Computed values

Compound, System, Method, Remark, Result
"SiO2 (amorphous, surface OH: 4.1 nm⁻²)", "band of the symmetric C-H stretch of CH2 bonded to C and N (2 modes per cell) at the reacting site after the step O-H* + Hf(NEtMe)4 → O-Hf(NEtMe)3* + HNEtMe, cell covering 1.5 square nanometres", r²SCAN+rVV10, "such values missed their lab check in r2SCAN+rVV10; one small patch, and a learned potential made the glass; the product may have lower forms", harmonic frequency ω of the band's lowest-frequency mode 2927 1/cm; harmonic wave number of the uppermost mode in the band 2943 1/cm
H-covered Si(001)-2×1, "band of the Ge-H stretch of GeH bonded to Ge and two Si (2 modes per cell) at the reacting site after the step H* + H* → H2(g) (with one atom from each of two neighbouring top atoms that aren't dimerised (GeH-H and GeH-H); each site atom also has an outer H), 2.4 nm² cell", r²SCAN+rVV10, the product may have lower forms, "harmonic frequency ω of the band's lowest-frequency mode 2071 1/cm; harmonic wave number of the uppermost mode in the band 2077 1/cm; band position in the harmonic approximation with the electric vector perpendicular to the surface 2077 1/cm; band position (harmonic, electric vector parallel to the surface) 2071 1/cm"
β-Si3N4(0001) with NH2 and NH coverages of 6.0 and 6.0 nm⁻², "band of the antisymmetric C-H stretch of CH3 bonded to N (the higher in wavenumber of 2 such; 3 modes per cell) at the reacting site after the step N-H* + SiMe2(NMe2)2 → N-SiMe(NMe2)2* + CH4, cell covering 1.5 square nanometres", r²SCAN+rVV10, such values missed their lab check in r2SCAN+rVV10; the product may have lower forms, harmonic frequency ω of the band's lowest-frequency mode 3090 1/cm; harmonic wave number of the uppermost mode in the band 3102 1/cm